{"formula": "KLi₆BiO₆", "sg": "R3̄m, no. 166", "case": "neutral lithium vacancy, 28-atom cell, chemical potentials of the pure elements", "xc": "DFT-LDA", "remark": "doubtful: it includes the strain energy of another functional's geometry", "E_f [eV]": 4.9}